Calculated properties

Crystal	Space group	Case	Theory	Remark	Result
BaCu2Se2	P-3m1	(11-20) surface, 10.4 Å film	PBEsol	-	γ$_{surf}$ 0.35 J m⁻²
Co2PdSi2	P4/mbm	(100) surface, 6.6 Å film	PBEsol+SOC	-	electronic DOS in a window of about ±0.2 eV centered on the Fermi energy 0.739 states/eV per atom; maximum site-projected spin moment 0.790 μ_B; maximum absolute site-resolved orbital moment m$_{orb}$ 0.050 μ_B
FeIr$_{4}$Zn	-	(110)-oriented film, thickness ≈ 8 Å	BEEF-vdW	not the ground state	E$_{vac}$ − E$_{F}$ 5.34 eV
Nb$_{8}$Pd	Fmmm, orthorhombic	(001) surface plane, t$_{film}$ = 6.9 Å	PBEsol	-	γ$_{surf}$ 2.69 J m⁻²
C49 ZrSi$_{2}$	-	(100) surface plane, t$_{film}$ = 5.5 Å	HSE12s	-	electronic DOS in a window of about ±0.2 eV centered on the Fermi energy 0.642 states/eV per atom
triclinic ReMo3S6Te2	P1, no. 1	-	HSE06+D3(BJ)	-	electronic DOS in a window of about ±0.4 eV centered on the Fermi energy 0.179 states/eV per atom
Sc$_{5}$ZrIn$_{4}$	P4/mmm, tetragonal	(110) surface plane, t$_{film}$ = 9.3 Å	r2SCAN	-	mean nearest-neighbour distance 3.039 angstrom; slab thickness between the outermost nuclei 7.403 angstrom; shortest interatomic contact 2.960 angstrom
Ba$_{2}$Pd$_{6}$AlAs	R$\bar{3}$m, rhombohedral	-	vdW-DF2	-	electronic DOS in a window of about ±0.4 eV centered on the Fermi energy 0.380 states/eV per atom